We ran optB88-vdW//rev-vdW-DF2 on the reaction SiCl2* → SiCl* + Cl* on Si-terminated IrSi(011) (axes b < a < c) (remark: not checked against measurements) and found that its surface reaction energy ΔE, each adsorbate in its own cell is 0.01 eV. We ran harmonic transition-state theory on r2SCAN+rVV10//rev-vdW-DF2 on the CHC_ads → C2_ads + H_ads step on the Ru/Si-terminated surface of CsCl-type RuSi(110) (remark: the same calculation in rev-vdW-DF2 missed its lab check on barriers; the surface itself rearranges) and found that its lg(k_fwd/s⁻¹) at 200 °C is -4.2, its lg(k_fwd/s⁻¹) at 300 °C is -1.2, its lg(k_fwd/s⁻¹) at 400 °C is 0.9 and its log10 of the site-normalized backward rate constant in s⁻¹ at unit coverages, 300 °C is 6.1. When the aqueous cleavage of the Si-O bond of Si(OSi(OH)3)(OH)2-OSi(OH)3 (a cluster model of SiO2) by HF with H3O⁺ (explicit solvation by 3 extra waters, 1 molar etchant in preassociated form, associative channel) is calculated with ωB97M-V/SMD//B3LYP-D4 (remark: this method missed its lab check), the relative Gibbs energy of the pre-reactive complex (25 °C, separated reactants as zero) is 15.4 kJ/mol, the relative Gibbs energy of TS1 (Si-F bond forming and H transfer, 25 °C, separated reactants taken as zero) is 54.4 kJ/mol, the Gibbs free energy at 25 °C of adduct intermediate Int1 referenced to the infinitely separated reactants is 20.1 kJ/mol, the free energy of intermediate 2 (an adduct) with respect to the isolated reactants at 25 °C is 45.8 kJ/mol, the ΔG(separated reactants → adduct IM3) at 25 °C is 34.1 kJ/mol and the Gibbs free energy of the fourth transition state (Si-O bond cleavage) relative to the separated reactants at 25 °C is 34.5 kJ/mol. When an adlayer of CH3 on Si-terminated Mo5Si3(110) (1.01 nm² cell) is calculated with r2SCAN+rVV10//rev-vdW-DF2 (remark: not checked against measurements; the surface itself rearranges; a forced packing, past saturation), the average E_ads at 14.9 adsorbates/nm², negative for exothermic adsorption is -0.82 eV. When a P atom occupying a Ge lattice site in cristobalite-like GeSe2 (I-42d) is calculated with HSE06 (remark: a further charge may be stable; this method missed its lab check), the most positive thermodynamically stable charge state is 1 e and the lowest charge state that is stable is -1 e. We ran RPBE ΔSCF on r2SCAN+rVV10 geometries on an N atom (in C6H15NSi; bonded to 2 C and Si) of reacted SiH3(NiPr2) (split into C6H15NSi (on Al and Ru) and 2 × H (on Ru)) on clean RuAl(110) (coverage 1.00 × 10¹⁴ cm⁻²) (remark: its lab check passed, but had no case like this; other products may be lower) and found that its nitrogen 1s electron binding energy below the Fermi level after calibration against a single experimental peak is 398.27 eV. When the vapor-phase elimination of atomic F from GeF2Br2 to give GeFBr2 is calculated with PBE0-D3(BJ)//ωB97X-D3(BJ) (remark: not checked against measurements), the 0 K bond dissociation energy is 4.87 eV. When the reaction Mo(cht)(CO)3 → C10H7MoO3* + H* (by C-H scission; Mo(cht)(CO)3 = tricarbonyl(cycloheptatriene)molybdenum) at a full inhibitor layer of trimethoxy(propyl)silane (bound by Si(nPr)(OMe)3 → SiC5H13O2* + CH2O* + ½ H2; 2.0 per nm²) on bare W(110) surface (supercell area of 1.48 nm²) is calculated with optB88-vdW//r2SCAN+rVV10 (remark: not checked against measurements; an unconfirmed saddle; the inhibitors move aside, over an unknown barrier), the transition-state level, with the zero of energy at the separated reactants is 1.27 eV, the Ea from the adsorbed state is 2.34 eV and the transition-state destabilization by the inhibitor (positive if raised), inhibited minus uninhibited surface at their respective best sites is 5.98 eV. When an interstitial Ni atom in 4H-SiC (P6_3mc) (at the energy minimum of the migration path) is calculated with HSE06 (remark: not checked against measurements), the lowest eigenvalue of the elastic dipole tensor in charge state 0 (positive for lattice expansion) is 12.1 eV, the second-largest principal component of the elastic dipole tensor for charge state 0 (positive if the defect expands the lattice) is 12.2 eV and the maximum eigenvalue of the elastic dipole tensor Pij for q = 0 (positive = expansive) is 12.2 eV. When HfI4 adsorbed on hydroxylated monoclinic ZrO2(-111), with 4.5 bridging OH per nm² (1.33 nm² cell) is calculated with r2SCAN+rVV10 (remark: includes a rearrangement of the surface), the supercell dipole moment change due to adsorption, positive when the positive end points to the vacuum is -1.03 e Å, the zero-point energy (ZPE) contribution to the adsorption energy is 0.00 eV and the entropy change upon adsorption within the harmonic approximation, T = 250 °C, p = 1 bar is -193 J/(mol K). We ran r2SCAN on r2SCAN+rVV10 geometries on reacted HfCl4 (split into Cl3Hf (on Hf and O) and Cl (on Hf)) on surface-hydroxylated m-HfO2(-111) (2.3 OH_t and 2.3 OH_br per nm²) (coverage 0.76 × 10¹⁴ cm⁻²) (remark: other products may be lower) and found that its vacuum level (VL) shift due to the adsorbate, referenced to the adsorbate-free surface is 0.90 eV. When a pair of neutral Cu and I atoms in vacuum (for the lowest-energy unrestricted determinant found) is calculated with scalar-relativistic LDA (remark: unlike r2SCAN's), the net unpaired electron count at an internuclear distance of 0.4 Å is 2 and the net unpaired electron count at an internuclear distance of 0.6 Å is 0.00.